MACE-MPA-0 (machine-learned potential) gives orthorhombic ZnPtNb [Cmcm, No. 63] (remark: doubtful: it relaxed to a cell whose proportions differ from the given one's by over 8%; without LO-TO splitting) a highest-frequency Γ mode without LO–TO splitting of 232 1/cm. LDA gives cubic TiZrBa₂O₆ [Fm3̄m, No. 225] a mean electronic dielectric constant ε∞ of 5.723, a static refractive index n(0) averaged over directions of 2.392 and a birefringence n∥ − n⊥ relative to the optic axis of 0.000. PBEsol predicts that InLiSn [F-43m] has an E_form of -0.15 eV/atom. vdW-DF2 predicts that cubic LuH₂ (+4.5% shear strain between [001] and [110]) has a density of electronic states g(E) within roughly 0.2 eV on either side of the Fermi level of 0.214 states/eV per atom, a ⟨vF⟩ of 6.657 10⁵ m/s, a direction-averaged Drude plasma frequency of 4.819 eV, a direction-averaged resistivity scaling figure of merit (ρ0λ) of 14.50 10⁻¹⁶ Ω m², an E(ε) − E(0) of 4.838 meV atom⁻¹ and a shearing stress (τ) of 3.128 GPa. PBEsol predicts that tetragonal ZnCo₂Si₂ [P4/mbm, No. 127] (remark: without LO-TO splitting) has a highest-frequency Γ mode without LO–TO splitting of 443 1/cm. SevenNet-l3i5 (machine-learned potential) gives cubic InPdTiLi [F4̄3m, No. 216] a Voigt–Reuss–Hill shear modulus of 26.87 GPa, a polycrystalline Young's modulus (Hill) of 74.12 GPa, a stiffness matrix element C11 of 121.2 GPa, a stiffness matrix element C12 of 92.54 GPa, a stiffness matrix element C44 of 40.94 GPa and a Poisson's ratio (Voigt–Reuss–Hill average) of 0.379. PBEsol gives tetragonal Mg₂SSe [I4̄2d, No. 122] a V/N of 24.3 Å^3/atom. MS-B86bl predicts that SrY2Ag2Au [I4mm] has a V/N of 25.4 Å^3/atom. vdW-DF-C09 predicts that cubic NiIrBa₂O₆ [Fm3̄m, No. 225] has a net magnetic moment μ of 0.49 μB/atom. PET-OMAD-S (machine-learned potential) gives tetragonal WSi [P4/nmm, No. 129] a bulk elastic modulus of 233 GPa. r2SCAN predicts that orthorhombic NbCu₃Se₂Te₂ [Cmm2, No. 35] has a Voigt–Reuss–Hill shear modulus of 23.66 GPa, a polycrystalline Young's modulus (Hill) of 58.46 GPa, a Poisson's ratio (Voigt–Reuss–Hill average) of 0.235, an aggregate compressional wave velocity VP of 3.410 km s⁻¹ and a transverse sound velocity vt of the polycrystalline aggregate of 2.007 km s⁻¹. PBEsol predicts that tetragonal TiSe₂ [P4₂/mnm, No. 136] has a lowest Γ-point phonon frequency excluding acoustic modes (imaginary reported as negative) of 28.99 1/cm. HSE06 gives trigonal Zn₅CdS₃Te₃ [P3m1, No. 156] a calculated minimum vertical band gap of 0.616 eV. r2SCAN+D3(BJ)-ATM gives hexagonal GaCaAsO [P6₃mc, No. 186] a V/N of 18.6 Å^3/atom. r2SCAN predicts that tetragonal AgRh₂Zr [P4/mmm, No. 123] has a lowest Γ-point phonon frequency excluding acoustic modes (imaginary reported as negative) of 118.4 1/cm. r2SCAN predicts that rhombohedral Ga₂Sc₃N₅ [R3̄m, No. 166] (on the lattice of Sc3In2N5) has a mean NN distance of 2.270 Å and a mean distance between the gallium site and the 6 closest atoms of 2.249 Å.